Simulation summary

VCdRbCl6 (space group C2) by r²SCAN+U+rVV10 shifted to the HSE06 gap => zero-frequency electronic refractive index 1.71, high-frequency dielectric constant ε_∞ 2.93, index of refraction at 589 nm 1.75, long-wavelength birefringence 0.027, optical birefringence at 589 nm 0.031, Abbe's number 29
Ba2PdGa2 (space group C2/m) by r²SCAN => formation energy from the elements -0.54 eV/atom
In2Mg2S5 (space group P-3m1) by r²SCAN+rVV10 => n-type DOS effective mass 0.23 mₑ, effective density of states in the conduction band at 300 K 2.7e+18 cm⁻³, ΔE to next CB 0.68 eV, hole effective mass m_h* 2.5 mₑ, valence-band density-of-states effective mass 5.6 mₑ, 300 K effective density of valence-band states N_V 3.4e+20 cm⁻³
TlLiP2O7 (space group P2_1) by r²SCAN => r2SCAN E_g w/o SOC 3.12 eV
Tl2Rb2GeO4 (space group P2_1/m) by r²SCAN+rVV10 => average QTAIM atomic volume of Rb 24.8 Å³, average QTAIM atomic volume of Tl 28.8 Å³, average QTAIM atomic volume of Ge 8.4 Å³, average QTAIM atomic volume of O 16.4 Å³
FeCuGdBaO5 (space group P4mm) by r²SCAN+U => separation of the two highest valence bands in the VBM spin channel 0.62 eV
C2H2K2N8O5 (space group Pnna) by r²SCAN+rVV10 => band-gap shift per unit pressure -13.4 meV/GPa, computed dE_g/d ln V 0.44 eV, computed direct-gap volume deformation potential a_V 0.44 eV, B 32.7 GPa
RhCa2Ba2 (space group C2/m) by r²SCAN+rVV10 => bulk modulus 14 GPa
AlInSrGe2 (space group P3m1) by r²SCAN => ρ × λ (worst axis) 282 ×10⁻¹⁶ Ω m²
ordered Rb1.5K0.5PdAs (space group Pm) by r²SCAN+rVV10 => Rb 4p orbital occupancy per atom 6.0, mean energy of the filled rubidium 4p states measured from the Fermi level -12.21 eV, K 3p orbital occupancy per atom 6.0, mean energy of the filled potassium 3p states measured from the Fermi level -15.03 eV, Pd 4d orbital occupancy per atom 9.4, mean energy of the filled palladium 4d states measured from the Fermi level -2.31 eV
SrB2Se4 (space group Cc) by r²SCAN => EFG tensor eigenvalue V_zz for Sr -3.34 ×10²¹ V/m², EFG asymmetry parameter η at the Sr site 0.77, Sr quadrupolar coupling constant C_Q (absolute value) 24.6 MHz, frequency of the uppermost Sr NQR line 3.90 MHz
CeEuV2O8 (space group I-4m2) by r²SCAN => nearest-neighbour V–O distance 1.71 angstrom, nearest-neighbour Ce–O distance 2.39 angstrom, nearest-neighbour Eu–O distance 2.41 angstrom
HfRhAs (space group Pnma) by r²SCAN => Im ε_inter at ħω = 0.5 eV 28, Im ε_inter at ħω = 0.75 eV 21, Im ε_inter at ħω = 1 eV 18, Im ε_inter at ħω = 1.25 eV 26, Im ε_inter at ħω = 1.5 eV 33, Im ε_inter at ħω = 2 eV 25
Mo3K2As4O20 (space group C2/c) by r²SCAN shifted to the HSE06 gap => optical absorption edge at 1 μm⁻¹ (direct transitions only) 4.47 eV, computed offset of the absorption onset above the band gap 0.14 eV, optical absorption edge at 10 μm⁻¹ (direct transitions only) 5.25 eV, direct absorption coefficient at 589 nm 0.00 per μm, η_max of an ideal 0.5 μm thick solar cell (direct transitions only) 0.0 %
GaNi2Mg (space group P4/mmm) by r²SCAN => atomic volume 12.8 Å³ per atom
FeAg2TeO6 (space group P2_1/c) by r²SCAN+U => average Ag Bader charge 0.88 e, average Fe Bader charge 2.00 e, average Te Bader charge 3.43 e, average O Bader charge -1.20 e
SnNp2Cl8 (space group C2/m) by r²SCAN+rVV10 => net spin moment 0.73 Bohr magnetons per atom
C18H8B2N4S4 (space group P-1) by r²SCAN + SOC => valence-band spin-splitting energy 0.00 meV, valence-band spin-splitting constant 0.00 eV Å, conduction-band spin splitting 0.00 meV, spin-splitting parameter α of the conduction band 0.00 eV Å
Cr2BiSbO8 (space group Cmmm) by HSE => computed minimum direct energy gap 1.90 eV, computed band gap with SOC 1.93 eV
PtPdNb14 (space group Cmmm) by r²SCAN => formation energy from the elements -0.14 eV/atom
Mg2Ir5B2P (space group P4/mbm) by r²SCAN => σ_abs/V for a small spherical nanoparticle in water at λ = 400–700 nm 12 μm²/μm³, σ_abs/V for a small spherical nanoparticle in water at λ = 700–1350 nm 7.2 μm²/μm³
HgSrKSb (space group F-43m) by HSE => computed band gap 1.37 eV
Al3Zr12Mg (space group P4/mmm) by r²SCAN => density of electronic states at ε_F 0.83 per eV per atom
La3Zn2Ga (space group P4/mmm) by r²SCAN => EFG tensor eigenvalue V_zz for Zn 0.28 ×10²¹ V/m², EFG asymmetry parameter η at the Zn site 0.00, Zn quadrupolar coupling constant C_Q (absolute value) 0.831 MHz, frequency of the uppermost Zn NQR line 0.249 MHz, EFG tensor eigenvalue V_zz for Ga -3.80 ×10²¹ V/m², EFG asymmetry parameter η at the Ga site 0.00